Simulation summary

We ran ωB97M-V/SMD//B3LYP-D4 with no outer waters on aqueous [TaOF2(OH)2(H2O)]⁻ (distorted octahedral, singlet) and found that its lowest Wiberg bond order from Ta to F is 0.56, its highest Wiberg bond order from Ta to F is 0.57, its Wiberg bond order from Ta to oxo is 1.67, its lowest Wiberg bond order from Ta to hydroxide is 0.74, its highest Wiberg bond order from Ta to hydroxide is 0.76 and its Wiberg bond order from Ta to water is 0.19.